formula	symmetry	lab value	theory	result
CuPd5Mg3	#107	-	r²SCAN	ρ_calc 8.26 g/cm^3; energy above the lowest-energy combination of other phases 31 meV per atom; cohesion energy 3.82 eV per atom; total density of states (TDOS) at EF 0.26 per eV per atom
Al6Mg5O14	#10	-	r²SCAN	ρ_calc 3.57 g/cm^3; cohesion energy 5.95 eV per atom
Rb6CaF8	Fm-3m	-	r²SCAN	ρ_calc 3.40 g/cm^3; energy above the lowest-energy combination of other phases 16 meV per atom; cohesion energy 4.04 eV per atom
Ag3Hg	Pm-3m	Ag3Hg (luanheite): density 12.57 g/cm³ (from X-ray cell)	r²SCAN	ρ_calc 11.89 g/cm^3; energy above the lowest-energy combination of other phases 10 meV per atom; cohesion energy 2.25 eV per atom; total density of states (TDOS) at EF 0.27 per eV per atom